Calculated properties

HfTaS2Te2 in P3m1, neutral Hf-on-Ta antisite, 24-atom cell, from the pure elements
functional: rVV10
formation energy: -1.6 eV

TiPdAu6 in #12, zinc substituting for palladium (ZnPd), on 1 of 4 sublattice sites
functional: r2SCAN+D3(BJ)
remark: doubtful: it includes the strain energy of another functional's geometry
substitution energy: -0.1 eV

Ti2Nb3N5(110) in #139, thickness t = 4.3 Å
functional: PBEsol
surface energy: 1.4 J/m2

Y6GaBi2 in #189, neutral yttrium vacancy defect (VY) (12-fold site), 27-site supercell
functional: HSE06
density of states within about 0.4 eV of the Fermi level: 0.857 states/eV per atom

Nb12Al5SiC6 in #189
functional: r²SCAN
density of states within about 0.4 eV of the Fermi level: 0.351 states/eV per atom
energy of mixing from Nb2AlC and Nb2SiC in the P63/mmc structure: 7.393 meV/atom

InAlTe2S in #8
functional: r2SCAN+D3(BJ)
formation energy: -0.6 eV/atom

Cd8O2Se5S in #1
functional: BEEF-vdW
formation energy: -0.7 eV/atom

SrZn2Al6 in #123, neutral strontium vacancy defect (VSr), 36-site supercell
functional: r2SCAN+SOC
density of states within about 0.4 eV of the Fermi level: 0.393 states/eV per atom

ordered LaP0.8Sb0.2 in #12
functional: r2SCAN+SOC
density of states within about 0.2 eV of the Fermi level: 0.073 states/eV per atom

CsTlF2 in #12
functional: PBEsol
calculated smallest direct gap: 3.714 eV

Pd4CuIn(010) in #12, thickness t = 7.6 Å
functional: PBEsol
work function: 4.8 eV

EuRh3B in R-3m, Sc substituting for Eu, 1 in 7
functional: PBEsol
lattice constant a: 5.890 Å
lattice constant c: 7.217 Å
mean distance from the doped site to its 12 nearest neighbours: 2.868 Å
change in volume per atom: -1.007 %

ScCu2Si2 in I4/mmm, neutral Cu vacancy, 25-atom cell, from the pure elements
functional: mBEEF
remark: doubtful: it includes the strain energy of another functional's geometry
formation energy: 1.1 eV

vanadium(IV) sulfide (VS2) in #186, bismuth substituting for vanadium (Bi(V)), on 1 of 8 sublattice sites
functional: r2SCAN+rVV10
substitution energy: 3.8 eV

Nb8Mn in I4/mmm, neutral N interstitial, 27-atom cell
functional: r²SCAN
largest shift of a host atom: 0.313 Å

Sr2CaAg3 in #164
functional: PBEsol
elastic constant C33: 61.14 GPa
elastic constant C44: 15.67 GPa
Poisson's ratio (Hill average): 0.295
longitudinal speed of sound in a polycrystal: 3.240 km/s
transverse speed of sound in a polycrystal: 1.746 km/s
elastic Debye temperature: 193.6 K

Au8Ag2InGa in #12
functional: GAM
remark: doubtful: it includes the strain energy of another functional's geometry
formation energy: -0.1 eV/atom

TaVGe in P4/nmm, neutral Ge vacancy, 24-atom cell
functional: r²SCAN
mean outward shift of the defect site's first shell of neighbours: -0.074 Å
largest shift of a host atom: 0.149 Å

Ge8S3Se4Te in #6, neutral sulfur vacancy defect (VS) (site 3 of 3), pure-element reservoirs, 32-atom supercell
functional: rVV10
formation energy: 2.4 eV

Ca4MnCu5Ni2As8 in I-42m
functional: PET-OMat-S (machine-learned potential)
formation energy: -0.5 eV/atom

Hf2NbC3 in #164, titanium substituting for niobium (TiNb), on 1 of 4 sublattice sites
functional: rev-vdW-DF2
remark: doubtful: it includes the strain energy of another functional's geometry
substitution energy: -0.5 eV

AuCu2In in #119, platinum substituting for gold (PtAu), on 1 of 9 sublattice sites
functional: PBEsol
density of states within about 0.4 eV of the Fermi level: 0.306 states/eV per atom

Y3ScAl4 in #123
functional: r²SCAN
formation energy: -0.5 eV/atom

barium metaantimonate (BaSb2O6) in #162
functional: MACE-MPA-0 (machine-learned potential)
shear modulus (Hill average): 42.76 GPa
Young's modulus (Hill average): 109.5 GPa
elastic constant C11: 200.3 GPa
elastic constant C12: 85.76 GPa
elastic constant C13: 36.92 GPa
elastic constant C33: 98.06 GPa